First-principles data

compound & system & functional & remark & result \\
\hline
Cl-covered Si(110) & reaction GeH2(g) + Cl* → GeH2Cl* (insertion in a surface bond) at a surface Si atom, 1.25 nm² cell & r2SCAN+rVV10 & includes the strain of a crowded layer & zero-point vibrational contribution to the activation energy out of the adsorbed precursor state 0.05 eV; ZPE correction to the apparent activation barrier, measured from the separated reactants 0.12 eV; ΔZPE_ads before reaction 0.07 eV; difference in zero-point energy between the product and the separated reactants (product minus reactants) 0.16 eV \\
OH-terminated α-cristobalite SiO$_{2}$(101), 4.9 single SiOH/nm² & reaction O-AlMe(OiPr)* + O → O-Al(OiPr)(CH2)* + OH (hydrogen abstraction by a radical; following O-H* + AlMe2(OiPr) → O-AlMe(OiPr)* + CH4; the grafted Al is bonded to one O and one OH of the surface), slab model with a 1.63 nm² lateral cell & r2SCAN+rVV10 & - & zero-point vibrational contribution to the activation energy out of the adsorbed precursor state -0.08 eV; ZPE correction to the apparent activation barrier, measured from the separated reactants -0.08 eV; ΔZPE_ads before reaction 0.00 eV; zero-point correction to ΔE$_{rxn}$, from the separated reactants to the separated products -0.12 eV \\